Q: What does DFT-HSE06 give for a K atom occupying an Al lattice site (K_Al) in wurtzite AlN (P63mc, hexagonal) (charge +1, spin 3/2, about C3v symmetry, nucleus: K with 5 N at 2.33 to 2.92 Å, part of the defect, 2.33 Å from the atom with the most spin) (remark: a state with opposed spins is lower; the ground state is unsure)?
A: The quadrupole coupling eQVzz/h of ³⁹K is -6.63 MHz, the field-gradient asymmetry η is 0.00, the net spin on the atom (in its Voronoi cell) is 0.133 electrons, the net s spin on the atom (in its PAW sphere) is 0.008 electrons, the net p spin on the atom (in its PAW sphere) is 0.053 electrons and the net d spin on the atom (in its PAW sphere) is 0.034 electrons.